Calculated properties

Q: What does DFT-r2SCAN give for InGaZnO4:Tl (R3m) at a doping concentration of 7.7×10²⁰ cm⁻³ (6.25% of In replaced) (crystal with Ga and Zn in separate layers, periodic array of neutral dopants, at the undoped r2SCAN lattice, no spin-orbit coupling) (remark: the same calculation in HSE06 missed its lab check)?
A: The theoretical dopant-induced band-gap change ΔE_g between host-derived band edges is -0.073 eV.

Q: What does TASK on r2SCAN geometries give for Si-doped InP (F-43m, 7.3×10²⁰ cm⁻³, 3.7% of P sites substituted) (periodic array of neutral dopants, at the undoped r2SCAN+rVV10 lattice, no spin-orbit coupling) (remark: the same calculation in HSE06 missed its lab check)?
A: The theoretical dopant-induced band-gap change ΔE_g between host-derived band edges is -0.132 eV.

Task: estimate the TASK on r2SCAN geometries result for B-doped SiGe (F-43m, 7.3×10²⁰ cm⁻³, 3.12% of Ge sites substituted) (ordered alloy, periodic array of neutral dopants, at the undoped r2SCAN lattice, no spin-orbit coupling) (remark: the same calculation in HSE06 missed its lab check).
Answer: theoretical dopant-induced band-gap change ΔE_g between host-derived band edges -0.026 eV

Task: estimate the LAK on r2SCAN geometries result for 4H-SiC:Al (P63mc, 0.781% of Si sites, [Al] = 3.8×10²⁰ cm⁻³) (periodic array of neutral dopants, site beside 4 C (hexagonal), at the undoped r2SCAN lattice, site symmetry 3m, no spin-orbit coupling) (remark: the same calculation in HSE06 missed its lab check; another form is close in energy, and other methods may prefer it).
Answer: theoretical dopant-induced band-gap change ΔE_g between host-derived band edges -0.045 eV

Q: What does TASK on r2SCAN geometries give for β-Ga2O3 (C2/m) with Si on 1.67% of the Ga sites (6.3×10²⁰ cm⁻³) (periodic array of neutral dopants, site beside 4 O, at the undoped r2SCAN lattice, no spin-orbit coupling) (remark: the same calculation in HSE06 missed its lab check)?
A: The theoretical dopant-induced band-gap change ΔE_g between host-derived band edges is -0.020 eV.

Task: estimate the r2SCAN on r2SCAN+rVV10 geometries result for 2H-MoS2 (P63/mmc) substitutionally doped with phosphorus to 3.7×10²⁰ cm⁻³ (1% of the sulfur sites) (bulk layered crystal, periodic array of neutral dopants, at the undoped r2SCAN+rVV10 lattice, no spin-orbit coupling) (remark: the same calculation in HSE06 missed its lab check).
Answer: theoretical dopant-induced band-gap change ΔE_g between host-derived band edges -0.037 eV

Q: What does LAK on r2SCAN geometries give for Si3Ge (P-4m2) with Ga on 1.04% of the Si sites (3.8×10²⁰ cm⁻³) (ordered alloy, periodic array of neutral dopants, site beside 2 Si and 2 Ge, at the undoped r2SCAN lattice, site symmetry mm2, no spin-orbit coupling) (remark: the same calculation in HSE06 missed its lab check; another form is close in energy, and other methods may prefer it)?
A: The theoretical dopant-induced band-gap change ΔE_g between host-derived band edges is -0.056 eV.

Q: What does DFT-r2SCAN give for indium-doped 4H-SiC (P6_3mc) containing 1.0×10²¹ cm⁻³ of substitutional In_Si (2.08% of that sublattice) (periodic array of neutral dopants, site beside 4 C (hexagonal), at the undoped r2SCAN lattice, site symmetry 3m, no spin-orbit coupling) (remark: the same calculation in HSE06 missed its lab check; another form is close in energy, and other methods may prefer it)?
A: The theoretical dopant-induced band-gap change ΔE_g between host-derived band edges is -0.037 eV.

Task: estimate the DFT-r2SCAN result for Sn-doped SiGe (F-43m, 7.3×10²⁰ cm⁻³, 3.12% of Ge sites substituted) (ordered alloy, periodic array of neutral dopants, at the undoped r2SCAN lattice, no spin-orbit coupling) (remark: the same calculation in HSE06 missed its lab check).
Answer: theoretical dopant-induced band-gap change ΔE_g between host-derived band edges -0.023 eV

Q: What does TASK on r2SCAN geometries give for heavily zinc-doped GaN (P63mc, 2.78% of the gallium replaced, 1.2×10²¹ dopant atoms/cm³) (periodic array of neutral dopants, at the undoped r2SCAN lattice, no spin-orbit coupling) (remark: the same calculation in HSE06 missed its lab check)?
A: The theoretical dopant-induced band-gap change ΔE_g between host-derived band edges is -0.090 eV.

Task: estimate the HSE06 on r2SCAN geometries result for heavily fluorine-doped ZnO (P63mc, 2.78% of the oxygen replaced, 1.2×10²¹ dopant atoms/cm³) (periodic array of neutral dopants, at the undoped r2SCAN lattice, no spin-orbit coupling) (remark: this method missed its lab check).
Answer: theoretical dopant-induced band-gap change ΔE_g between host-derived band edges -0.166 eV

Task: estimate the LAK on r2SCAN geometries result for Al-doped Si3Ge (P-4m2, 0.694% of Si sites substituted, 2.5×10²⁰ cm⁻³) (ordered alloy, periodic array of neutral dopants, site beside 2 Si and 2 Ge, at the undoped r2SCAN lattice, site symmetry mm2, no spin-orbit coupling) (remark: the same calculation in HSE06 missed its lab check; another form is close in energy, and other methods may prefer it).
Answer: theoretical dopant-induced band-gap change ΔE_g between host-derived band edges -0.044 eV